DFT results

## CaAgAu$_{3}$P$_{2}$ in Amm2
PBEsol results
remark: doubtful: the cell and its end members may not have kept one structure
enthalpy of mixing ΔH$_{mix}$ from the P42/mnm end members CaAg$_{4}$P$_{2}$ and CaAu$_{4}$P$_{2}$: -13.53 meV/atom